Computed values

Compound  Space group  Theory  Average volume per atom [Å^3/atom]
ordered SrMn2Si0.5Ge1.5  Amm2, No. 38  r2SCAN  20.6
ordered LiAlSe1.5S0.5  C2, No. 5  PET-MAD-S 1.6 (machine-learned potential)  22.3